Calculated properties

Formula	Space group	Case	Theory	Remark	Result
Pb2ZrTiO6	R3m	interstitial W	DD-RSH-CAM	further charges may be stable	(0/1−) defect level above the top of the valence band 3.62 eV; (0/1−) defect level below the bottom of the conduction band 0.73 eV; (1−/2−) defect level above the top of the valence band 3.76 eV; (1−/2−) defect level below the bottom of the conduction band 0.59 eV
MgCdZn2Se4	I-42m	interstitial H	r2SCAN+rVV10 with HSE06 band edges	-	(1+/1−) defect level above the top of the valence band 1.62 eV; (1+/1−) defect level below the bottom of the conduction band 0.81 eV